Computed values

1. Ta2AsP [Imm2], (010) surface, 5.1 Å film: PBEsol mean density of states in a window of roughly ±0.2 eV centred on EF 0.940 states/eV per atom
2. 6R-calcium disilicide [R-3m], (11-20) slab, 5.8 Å film: RPBE mean density of states in a window of roughly ±0.2 eV centred on EF 0.425 states/eV per atom
3. Ni3Ta [Pmmn], (100) slab, 8.5 Å film: PBE mean density of states in a window of roughly ±0.2 eV centred on EF 0.710 states/eV per atom
4. titanium disulfide [P-3m1], two-dimensional (2D) nanosheet, 2 layers: PBE+D3(BJ) (remark: doubtful) mean density of states in a window of roughly ±0.2 eV centred on EF 0.141 states/eV per atom
5. tungsten, film, in (111) orientation,, about 7 Å thick, with Ta for the outermost W: r2SCAN+rVV10 (remark: doubtful) mean density of states in a window of roughly ±0.2 eV centred on EF 0.473 states/eV per atom
6. zirconium disilicide [Fddd], (110) slab, 8.8 Å film: r2SCAN mean density of states in a window of roughly ±0.2 eV centred on EF 0.522 states/eV per atom
7. ordered W0.5Mo0.5N [Imm2], (100) slab, 8.5 Å film: PBEsol mean density of states in a window of roughly ±0.2 eV centred on EF 0.563 states/eV per atom
8. Al2GaSrAs [P3m1]: LDA mean density of states in a window of roughly ±0.2 eV centred on EF 0.246 states/eV per atom
9. nickel, (111) slab, 10.0 Å film: r2SCAN mean density of states in a window of roughly ±0.2 eV centred on EF 1.071 states/eV per atom, spin polarization around the Fermi energy -73.32 %, maximum atom-resolved spin moment 0.780 μ_B
10. 1T-titanium diselenide, two-dimensional (2D) nanosheet, 2 layers: LDA (VWN) mean density of states in a window of roughly ±0.2 eV centred on EF 0.302 states/eV per atom
11. CuZn, (110) film, about 8 Å thick, with Ni for the outermost Cu: PBE mean density of states in a window of roughly ±0.2 eV centred on EF 0.499 states/eV per atom
12. Mn2IrCoGe2 [P-6m2], (11-20) surface, 4.1 Å film: PBEsol mean density of states in a window of roughly ±0.2 eV centred on EF 0.922 states/eV per atom, spin polarization around the Fermi energy 4.29 %, maximum atom-resolved spin moment 2.923 μ_B
13. CoFeB2 [P21/m], (010) slab, 4.5 Å film: PBE mean density of states in a window of roughly ±0.2 eV centred on EF 0.750 states/eV per atom, spin polarization around the Fermi energy -47.57 %, maximum atom-resolved spin moment 1.706 μ_B
14. AgLi3 [Fm-3m]: r2SCAN mean density of states in a window of roughly ±0.2 eV centred on EF 0.341 states/eV per atom, average electron speed at the Fermi level 8.234 10⁵ m/s
15. AlTa [P4/mmm], (110) slab, 9.9 Å film: PBE mean density of states in a window of roughly ±0.2 eV centred on EF 0.566 states/eV per atom
16. Ta2HfGe2Si4 [C222], (001) slab, 20.1 Å film: PBEsol mean density of states in a window of roughly ±0.2 eV centred on EF 0.429 states/eV per atom